DFT results

r²SCAN gives the point defect V_Ga[0] (2-fold site) in intermetallic MnGa3 (space group P42/mnm, No. 136) (supercell size: 32 atoms) (remark: doubtful) a mean density of states in a window of roughly ±0.4 eV centred on EF of 0.364 states/eV per atom, a spin polarization ratio near the Fermi energy of 2.32 %, a total spin magnetic moment of the cell of 4.753 μ_B and a maximum local spin moment of 1.865 μ_B. HSE predicts that the point defect Au_Pt in Cu3Au-type Pt3Ti (1-in-24 replacement) has a mean density of states in a window of roughly ±0.4 eV centred on EF of 0.518 states/eV per atom. r²SCAN predicts that the point defect Ru_Nb in Nb4O5 (niobium oxide) (space group P42/nmc, No. 137) (1-in-16 replacement) has a mean density of states in a window of roughly ±0.4 eV centred on EF of 0.251 states/eV per atom. r²SCAN predicts that the point defect In_Zn (next to 4 Al, 4 Ta and 4 Zn) in intermetallic Ta2Zn3Al3 (space group Pmmm, No. 47) (1-in-12 replacement) has a mean density of states in a window of roughly ±0.4 eV centred on EF of 0.325 states/eV per atom. AM05 predicts that RuO2 (space group Pa-3) has a mean density of states in a window of roughly ±0.4 eV centred on EF of 0.555 states/eV per atom. optPBE-vdW predicts that In substituting for Al (site 2 of 2) in D022 NbAl3 (space group I4/mmm) (3.7% In) has a mean density of states in a window of roughly ±0.4 eV centred on EF of 0.186 states/eV per atom. HSE predicts that the point defect Zr_La (18-fold site) in LaCo4B (lanthanum cobalt boride) (space group P6/mmm, No. 191) (1-in-6 replacement) has a mean density of states in a window of roughly ±0.4 eV centred on EF of 0.352 states/eV per atom, a spin polarization ratio near the Fermi energy of -6.20 %, a total spin magnetic moment of the cell of 36 μ_B and a maximum local spin moment of 2.021 μ_B. SOGGA gives La2NiCuGe2 (lanthanum nickel copper germanide) (space group P-6m2, No. 187) a mean density of states in a window of roughly ±0.4 eV centred on EF of 0.750 states/eV per atom. HSE gives the point defect Ca_Y in intermetallic Y2RuNi (space group P4/mmm, No. 123) (1-in-16 replacement) a mean density of states in a window of roughly ±0.4 eV centred on EF of 0.312 states/eV per atom. GGA-PBEsol predicts that intermetallic La6YAl (space group P4/mmm, No. 123) has a mean density of states in a window of roughly ±0.4 eV centred on EF of 1.285 states/eV per atom. SCAN predicts that Re substituting for Ta in L12 TaCo3 (space group Pm-3m) (1 in 8) has a mean density of states in a window of roughly ±0.4 eV centred on EF of 0.745 states/eV per atom. r²SCAN gives W3NbSe4Te4 (space group Pm, No. 6) a mean density of states in a window of roughly ±0.4 eV centred on EF of 0.345 states/eV per atom. r2SCAN-L predicts that Al substituting for Mg in MgYZn4 (space group P6/mmm) (1 in 6) has a mean density of states in a window of roughly ±0.4 eV centred on EF of 0.448 states/eV per atom. GGA-PBEsol gives intermetallic Mn6Fe6CoNi2 (space group Cm, No. 8) (remark: doubtful) a mean density of states in a window of roughly ±0.4 eV centred on EF of 1.395 states/eV per atom, a spin polarization ratio near the Fermi energy of -3.52 %, a maximum local spin moment of 1.118 μ_B and an energy relative to the composition-weighted average of Mn2Fe2Ni and Mn2Fe2Co in their R3m forms of 0.111 meV atom⁻¹. v2-sregTM predicts that TiPd6Bi (space group P4/mmm) has a mean density of states in a window of roughly ±0.4 eV centred on EF of 0.525 states/eV per atom. r²SCAN predicts that the point defect Ta_Nb[0] (site 2 of 3) in intermetallic TaNb6 (space group I4/mmm, No. 139) (supercell size: 35 atoms) has a mean density of states in a window of roughly ±0.4 eV centred on EF of 1.360 states/eV per atom. r²SCAN predicts that Ti substituting for Mn in Mn2Ga5 (space group P4/mbm) (1 in 12) has a mean density of states in a window of roughly ±0.4 eV centred on EF of 0.379 states/eV per atom, a spin polarization ratio near the Fermi energy of 2.57 %, a total spin magnetic moment of the cell of 28.52 μ_B and a maximum local spin moment of 3.103 μ_B. r²SCAN gives the point defect Cu_Ni in V2NiSi2 (vanadium nickel silicide) (space group C2/m, No. 12) (1-in-6 replacement) a mean density of states in a window of roughly ±0.4 eV centred on EF of 0.598 states/eV per atom. TM predicts that the point defect Pb_Nb in intermetallic HfNb2Mo8 (space group C2/m, No. 12) (dopant: Pb, 25%) has a mean density of states in a window of roughly ±0.4 eV centred on EF of 0.661 states/eV per atom. r²SCAN gives a 2D sheet of TaHfS2TeSe a mean density of states in a window of roughly ±0.4 eV centred on EF of 0.370 states/eV per atom and a mixing enthalpy ΔH_mix with respect to HfTaS2Se2 and HfTaS2Te2 in the same 2D structure of 0.766 meV atom⁻¹. HSE gives a neutral Al-on-Zn antisite (site 2 of 3) in Ba2Zn4AlSn3 (space group P-4m2) (30-atom cell) a mean density of states in a window of roughly ±0.4 eV centred on EF of 0.239 states/eV per atom. HSE gives Ti6NO (space group P-31c, No. 163) a mean density of states in a window of roughly ±0.4 eV centred on EF of 0.347 states/eV per atom. GGA-PBEsol predicts that Ti2NbVO8 (titanium niobium vanadium oxide) (space group Imm2, No. 44) has a mean density of states in a window of roughly ±0.4 eV centred on EF of 0.393 states/eV per atom, a spin polarization ratio near the Fermi energy of 69.58 %, a Hill-averaged shear modulus GH of 104.0 GPa, a Young's modulus (Voigt–Reuss–Hill average) of 270.1 GPa, a maximum local spin moment of 1.238 μ_B and a Voigt-Reuss-Hill Poisson ratio ν_VRH of 0.299. GGA-PBEsol predicts that the point defect V_As[0] in HfNi2As2 (hafnium nickel arsenide) (space group P-3m1, No. 164) (supercell size: 30 atoms) has a mean density of states in a window of roughly ±0.4 eV centred on EF of 0.615 states/eV per atom.